{"compound": "ZnO (P63mc) with Ti on 2.08% of the Zn sites (8.8×10²⁰ cm⁻³)", "system": "periodic array of neutral dopants, at the undoped r2SCAN lattice, no spin-orbit coupling", "method": "TASK on r2SCAN geometries", "remark": "not checked against measurements", "band velocity relative to the undoped band's (corrected for the array's band folding, at the Fermi surface)": 0.97, "spectral weight kept by the unfolded band (at the Fermi surface) [%]": 95, "share of the band on Ti (at the Fermi surface) [%]": 2.1, "share of the band on the replaced atom before doping (at the Fermi surface) [%]": 0.9}
{"compound": "hydrogen-doped SnO2 (P42/mnm) with [H_O] = 5.7×10²⁰ cm⁻³ (1.04% of that sublattice)", "system": "periodic dopants in charge state q = 0, undoped lattice parameters from r2SCAN, w/o SOC", "method": "DFT-r2SCAN", "remark": "not checked against measurements", "band velocity relative to the undoped band's (corrected for the array's band folding, at the Fermi surface)": 0.89, "spectral weight kept by the unfolded band (at the Fermi surface) [%]": 92, "share of the band on H (at the Fermi surface) [%]": 0.5, "share of the band on the replaced atom before doping (at the Fermi surface) [%]": 0.5}
{"compound": "crystalline Si3Ge (P-4m2) with 3.8×10²⁰ cm⁻³ of Al impurities at 3.12% Ge-site occupancy", "system": "ordered alloy supercell, periodic charge-neutral doping, pristine r2SCAN lattice constants, SOC not included", "method": "DFT-r2SCAN", "remark": "not checked against measurements", "band velocity relative to the undoped band's (corrected for the array's band folding, at the Fermi surface)": 0.97, "spectral weight kept by the unfolded band (at the Fermi surface) [%]": 92, "share of the band on Al (at the Fermi surface) [%]": 2.3, "share of the band on the replaced atom before doping (at the Fermi surface) [%]": 1.1}
{"compound": "InGaZnO4 (R3m) with S on 6.25% of the O sites (3.1×10²¹ cm⁻³)", "system": "crystal with Ga and Zn in separate layers, periodic array of neutral dopants, site beside 1 Ga and 3 Zn, at the undoped r2SCAN lattice, site symmetry 3m, no spin-orbit coupling", "method": "DFT-r2SCAN", "remark": "not checked against measurements; another form is close in energy, and other methods may prefer it", "band velocity relative to the undoped band's (corrected for the array's band folding, conduction band, at the level that one electron per dopant would reach)": 1, "spectral weight kept by the unfolded band (conduction band, at the level that one electron per dopant would reach) [%]": 92, "share of the band on S (conduction band, at the level that one electron per dopant would reach) [%]": 2.5, "share of the band on the replaced atom before doping (conduction band, at the level that one electron per dopant would reach) [%]": 2.6}
{"compound": "SiGe (F-43m) with C on 6.25% of the Ge sites (1.5×10²¹ cm⁻³)", "system": "ordered alloy, periodic array of neutral dopants, at the undoped r2SCAN lattice, no spin-orbit coupling", "method": "TASK on r2SCAN geometries", "remark": "not checked against measurements", "band velocity relative to the undoped band's (corrected for the array's band folding, conduction band, at the level that one electron per dopant would reach)": 0.96, "spectral weight kept by the unfolded band (conduction band, at the level that one electron per dopant would reach) [%]": 86, "share of the band on C (conduction band, at the level that one electron per dopant would reach) [%]": 2.9, "share of the band on the replaced atom before doping (conduction band, at the level that one electron per dopant would reach) [%]": 3.2}
{"compound": "F-43m SiGe containing 2.2×10²⁰ cm⁻³ of Sn_Ge defects (0.926% of Ge sites)", "system": "ordered alloy supercell, periodic charge-neutral doping, pristine r2SCAN lattice constants, SOC not included", "method": "TASK on r2SCAN geometries", "remark": "not checked against measurements", "band velocity relative to the undoped band's (corrected for the array's band folding, conduction band, at the level that one electron per dopant would reach)": 1, "spectral weight kept by the unfolded band (conduction band, at the level that one electron per dopant would reach) [%]": 99, "share of the band on Sn (conduction band, at the level that one electron per dopant would reach) [%]": 0.4, "share of the band on the replaced atom before doping (conduction band, at the level that one electron per dopant would reach) [%]": 0.5}
{"compound": "F-43m GaAs containing 8.1×10²⁰ cm⁻³ of Sn_Ga defects (3.7% of Ga sites)", "system": "periodic dopants in charge state q = 0, undoped lattice parameters from r2SCAN, w/o SOC", "method": "TASK on r2SCAN geometries", "remark": "not checked against measurements; the mass is rough, as the band is strongly mixed", "band velocity relative to the undoped band's (corrected for the array's band folding, at the Fermi surface)": 0.94}
{"compound": "3C-SiC crystal (F-43m) with 1.5×10²¹ tin atoms per cubic centimeter incorporated on 3.12% of its carbon sites", "system": "periodic dopants in charge state q = 0, undoped lattice parameters from r2SCAN, w/o SOC", "method": "LAK on r2SCAN geometries", "remark": "not checked against measurements", "band velocity relative to the undoped band's (corrected for the array's band folding, conduction band, at the level that one electron per dopant would reach)": 1.01, "spectral weight kept by the unfolded band (conduction band, at the level that one electron per dopant would reach) [%]": 79, "share of the band on Sn (conduction band, at the level that one electron per dopant would reach) [%]": 5.2, "share of the band on the replaced atom before doping (conduction band, at the level that one electron per dopant would reach) [%]": 0.8}
{"compound": "arsenic-doped SnO2 (space group P42/mnm) with 4.17% of the tin substituted (1.1×10²¹ dopant atoms/cm³)", "system": "periodic dopants in charge state q = 0, undoped lattice parameters from r2SCAN, w/o SOC", "method": "TASK on r2SCAN geometries", "remark": "not checked against measurements; the mass is rough, as the band is strongly mixed", "band velocity relative to the undoped band's (corrected for the array's band folding, at the Fermi surface)": 0.92}
{"compound": "F-43m SiGe containing 8.7×10²⁰ cm⁻³ of Sb_Si defects (3.7% of Si sites)", "system": "ordered alloy supercell, periodic charge-neutral doping, pristine r2SCAN lattice constants, SOC not included", "method": "HSE06 on r2SCAN geometries", "remark": "not checked against measurements", "band velocity relative to the undoped band's (corrected for the array's band folding, at the Fermi surface)": 1.01, "spectral weight kept by the unfolded band (at the Fermi surface) [%]": 99, "share of the band on Sb (at the Fermi surface) [%]": 4.9, "share of the band on the replaced atom before doping (at the Fermi surface) [%]": 1.7}
{"compound": "SiGe (space group F-43m) doped with P to 1.5×10²¹ cm⁻³ (6.25% substitution of Si)", "system": "ordered alloy supercell, periodic charge-neutral doping, pristine r2SCAN lattice constants, SOC not included", "method": "DFT-r2SCAN", "remark": "not checked against measurements", "band velocity relative to the undoped band's (corrected for the array's band folding, at the Fermi surface)": 0.97, "spectral weight kept by the unfolded band (at the Fermi surface) [%]": 86, "share of the band on P (at the Fermi surface) [%]": 8.8, "share of the band on the replaced atom before doping (at the Fermi surface) [%]": 3.0}
{"compound": "InAs (space group F-43m) doped with Y to 1.1×10²¹ cm⁻³ (6.25% substitution of In)", "system": "without spin-orbit coupling, r2SCAN+rVV10 cell size and shape kept as before doping, periodically spaced neutral dopants", "method": "LAK on r2SCAN geometries", "remark": "not checked against measurements", "band velocity relative to the undoped band's (corrected for the array's band folding, conduction band, at the level that one electron per dopant would reach)": 1, "spectral weight kept by the unfolded band (conduction band, at the level that one electron per dopant would reach) [%]": 81, "share of the band on Y (conduction band, at the level that one electron per dopant would reach) [%]": 5.6, "share of the band on the replaced atom before doping (conduction band, at the level that one electron per dopant would reach) [%]": 3.3}
{"compound": "3C-SiC crystal (F-43m) with 1.8×10²¹ germanium atoms per cubic centimeter incorporated on 3.7% of its carbon sites", "system": "periodic dopants in charge state q = 0, undoped lattice parameters from r2SCAN, w/o SOC", "method": "TASK on r2SCAN geometries", "remark": "not checked against measurements", "band velocity relative to the undoped band's (corrected for the array's band folding, conduction band, at the level that one electron per dopant would reach)": 0.99, "spectral weight kept by the unfolded band (conduction band, at the level that one electron per dopant would reach) [%]": 93, "share of the band on Ge (conduction band, at the level that one electron per dopant would reach) [%]": 3.3, "share of the band on the replaced atom before doping (conduction band, at the level that one electron per dopant would reach) [%]": 1.1}
{"compound": "SnO2 (P42/mnm) with Mo on 3.12% of the Sn sites (8.6×10²⁰ cm⁻³)", "system": "periodic array of neutral dopants, at the undoped r2SCAN lattice, no spin-orbit coupling", "method": "TASK on r2SCAN geometries", "remark": "not checked against measurements", "band velocity relative to the undoped band's (corrected for the array's band folding, conduction band, at the level that one electron per dopant would reach)": 0.97, "spectral weight kept by the unfolded band (conduction band, at the level that one electron per dopant would reach) [%]": 96, "share of the band on Mo (conduction band, at the level that one electron per dopant would reach) [%]": 0.6, "share of the band on the replaced atom before doping (conduction band, at the level that one electron per dopant would reach) [%]": 1.7}
{"compound": "ZnO (space group P63mc) doped with 2.6×10²¹ cm⁻³ Ga (6.25% of the Zn sublattice)", "system": "periodic dopants in charge state q = 0, undoped lattice parameters from r2SCAN, w/o SOC", "method": "LAK on r2SCAN geometries", "remark": "not checked against measurements", "band velocity relative to the undoped band's (corrected for the array's band folding, at the Fermi surface)": 1, "spectral weight kept by the unfolded band (at the Fermi surface) [%]": 97, "share of the band on Ga (at the Fermi surface) [%]": 5.3, "share of the band on the replaced atom before doping (at the Fermi surface) [%]": 2.7}
{"compound": "bulk Ge (Fd-3m) containing Sn_Ge defects at a site fraction of 1.85% (8.1×10²⁰ cm⁻³)", "system": "periodic arrangement of neutral dopant atoms, undoped bulk r2SCAN cell dimensions, without spin-orbit coupling, E_CBM evaluated at L", "method": "HSE06 on r2SCAN geometries", "remark": "not checked against measurements", "band velocity relative to the undoped band's (corrected for the array's band folding, conduction band, at the level that one electron per dopant would reach)": 1, "spectral weight kept by the unfolded band (conduction band, at the level that one electron per dopant would reach) [%]": 99, "share of the band on Sn (conduction band, at the level that one electron per dopant would reach) [%]": 1.6, "share of the band on the replaced atom before doping (conduction band, at the level that one electron per dopant would reach) [%]": 1.9}
{"compound": "InGaZnO4 (R3m) with Hf on 11.1% of the Zn sites (1.4×10²¹ cm⁻³)", "system": "crystal with Ga and Zn in separate layers, periodic array of neutral dopants, at the undoped r2SCAN lattice, no spin-orbit coupling", "method": "TASK on r2SCAN geometries", "remark": "not checked against measurements", "band velocity relative to the undoped band's (corrected for the array's band folding, at the Fermi surface)": 1.01, "spectral weight kept by the unfolded band (at the Fermi surface) [%]": 97, "share of the band on Hf (at the Fermi surface) [%]": 1.0, "share of the band on the replaced atom before doping (at the Fermi surface) [%]": 1.1}
{"compound": "InP (F-43m) with O on 1.56% of the P sites (3.1×10²⁰ cm⁻³)", "system": "periodic array of neutral dopants, at the undoped r2SCAN+rVV10 lattice, no spin-orbit coupling", "method": "DFT-r2SCAN", "remark": "not checked against measurements; its carriers are neither clearly free nor bound", "band velocity relative to the undoped band's (corrected for the array's band folding, conduction band, at the level that one electron per dopant would reach)": 0.69, "spectral weight kept by the unfolded band (conduction band, at the level that one electron per dopant would reach) [%]": 79, "share of the band on O (conduction band, at the level that one electron per dopant would reach) [%]": 1.5, "share of the band on the replaced atom before doping (conduction band, at the level that one electron per dopant would reach) [%]": 0.6}
{"compound": "2H-WS2:P (P63/mmc, 6.25% S-site substitution, [P] = 2.3×10²¹ cm⁻³)", "system": "neutral dopants periodically arranged in the layered bulk, cell fixed to the undoped r2SCAN+rVV10 one, spin-orbit interaction omitted", "method": "HSE06 on r2SCAN+rVV10 geometries", "remark": "not checked against measurements", "band velocity relative to the undoped band's (corrected for the array's band folding, at the Fermi surface)": 1.07, "spectral weight kept by the unfolded band (at the Fermi surface) [%]": 87, "share of the band on P (at the Fermi surface) [%]": 4.7, "share of the band on the replaced atom before doping (at the Fermi surface) [%]": 1.7}
{"compound": "SiGe (F-43m) with Sn on 0.926% of the Si sites (2.2×10²⁰ cm⁻³)", "system": "ordered alloy, periodic array of neutral dopants, at the undoped r2SCAN lattice, no spin-orbit coupling", "method": "TASK on r2SCAN geometries", "remark": "not checked against measurements", "band velocity relative to the undoped band's (corrected for the array's band folding, conduction band, at the level that one electron per dopant would reach)": 0.99, "spectral weight kept by the unfolded band (conduction band, at the level that one electron per dopant would reach) [%]": 99, "share of the band on Sn (conduction band, at the level that one electron per dopant would reach) [%]": 0.4, "share of the band on the replaced atom before doping (conduction band, at the level that one electron per dopant would reach) [%]": 0.4}
{"compound": "2H-WS2 (P63/mmc) with a substitutional Ta_W density of 5.7×10²⁰ cm⁻³ (3.12% of the W sublattice)", "system": "neutral dopants periodically arranged in the layered bulk, cell fixed to the undoped r2SCAN+rVV10 one, spin-orbit interaction omitted", "method": "HSE06 on r2SCAN+rVV10 geometries", "remark": "not checked against measurements", "band velocity relative to the undoped band's (corrected for the array's band folding, at the Fermi surface)": 1.02, "spectral weight kept by the unfolded band (at the Fermi surface) [%]": 83, "share of the band on Ta (at the Fermi surface) [%]": 5.6, "share of the band on the replaced atom before doping (at the Fermi surface) [%]": 2.1}
{"compound": "F-43m GaAs containing 6.9×10²⁰ cm⁻³ of Mg_Ga defects (3.12% of Ga sites)", "system": "periodic dopants in charge state q = 0, undoped lattice parameters from r2SCAN, w/o SOC", "method": "TASK on r2SCAN geometries", "remark": "not checked against measurements", "band velocity relative to the undoped band's (corrected for the array's band folding, at the Fermi surface)": 0.95, "spectral weight kept by the unfolded band (at the Fermi surface) [%]": 95, "share of the band on Mg (at the Fermi surface) [%]": 0.5, "share of the band on the replaced atom before doping (at the Fermi surface) [%]": 0.8}
{"compound": "F-43m SiGe containing 3.7×10²⁰ cm⁻³ of Bi_Ge defects (1.56% of Ge sites)", "system": "ordered alloy supercell, periodic charge-neutral doping, pristine r2SCAN lattice constants, SOC not included", "method": "DFT-r2SCAN", "remark": "not checked against measurements", "band velocity relative to the undoped band's (corrected for the array's band folding, at the Fermi surface)": 1.01, "spectral weight kept by the unfolded band (at the Fermi surface) [%]": 80, "share of the band on Bi (at the Fermi surface) [%]": 6.0, "share of the band on the replaced atom before doping (at the Fermi surface) [%]": 0.8}
{"compound": "InAs (F-43m) with Zn on 3.12% of the In sites (5.6×10²⁰ cm⁻³)", "system": "periodic array of neutral dopants, at the undoped r2SCAN+rVV10 lattice, no spin-orbit coupling", "method": "LAK on r2SCAN geometries", "remark": "not checked against measurements", "band velocity relative to the undoped band's (corrected for the array's band folding, at the Fermi surface)": 0.99, "spectral weight kept by the unfolded band (at the Fermi surface) [%]": 98, "share of the band on Zn (at the Fermi surface) [%]": 1.6, "share of the band on the replaced atom before doping (at the Fermi surface) [%]": 0.8}